DFT results

Compound  Space group  Method  Largest long-lived d-shell local moment in the paramagnetic state [μB]  Largest instantaneous d-shell magnetic moment [μB]
CN3Nb2W2  P3m1, no. 156  PBEsol+DMFT  0.068  1.621